orthorhombic ScAl$_2$B$_2$N$_5$ (space group #44)
functional: SCAN
remark: doubtful: it includes the strain energy of another functional's geometry
E$_{form}$: -1.2 eV atom⁻¹